{"compound": "gas-phase dissociative ionization e⁻ + SnHMe2 → SnMe2 + H⁺ + 2 e⁻", "method": "r²SCAN-D4//ωB97X-D3(BJ)", "remark": "not checked against measurements", "thermochemical threshold Eth(0 K) [eV]": 15.65}
{"compound": "non-resonant production of the Mo⁺/S⁻ ion pair by electron impact on gaseous MoS", "method": "B2GP-PLYP-D3(BJ)//ωB97X-D3(BJ)", "remark": "not checked against measurements", "thermochemical threshold Eth(0 K) [eV]": 8.73}
{"compound": "the gas-phase dissociative electron attachment e⁻ + SiMe(OEt)2 → SiMe(OEt)⁻ + OEt", "method": "r²SCAN-D4//ωB97X-D3(BJ)", "remark": "not checked against measurements; a structure keeps a stray imaginary mode", "thermochemical threshold Eth(0 K) [eV]": 3.08}
{"compound": "non-resonant production of the Lu⁺/F⁻ ion pair by electron impact on gaseous LuF", "method": "r²SCAN-D4//ωB97X-D3(BJ)", "remark": "not checked against measurements", "thermochemical threshold Eth(0 K) [eV]": 9.81}
{"compound": "the gas-phase dissociative electron attachment e⁻ + GeH(GeH3) → Ge(GeH3) + H⁻", "method": "PBE0-D3(BJ)//ωB97X-D3(BJ)", "remark": "not checked against measurements", "thermochemical threshold Eth(0 K) [eV]": 2.20}
{"compound": "gas-phase dissociative electron attachment e⁻ + SeHMe → SeMe + H⁻", "method": "r²SCAN-D4//ωB97X-D3(BJ)", "remark": "not checked against measurements", "thermochemical threshold Eth(0 K) [eV]": 2.44}
{"compound": "gas-phase dissociative ionization e⁻ + TaCl(OEt) → TaCl + OEt⁺ (rearranged) + 2 e⁻", "method": "CCSD(T)//ωB97X-D3(BJ)", "remark": "not checked against measurements; a ground state's spin is unsure", "thermochemical threshold Eth(0 K) [eV]": 11.79}
{"compound": "dissociative attachment process e + SiHCl₂Br → H⁻ + SiCl₂Br in the gas phase", "method": "PBE0-D3(BJ)//ωB97X-D3(BJ)", "remark": "not checked against measurements", "thermochemical threshold Eth(0 K) [eV]": 3.04}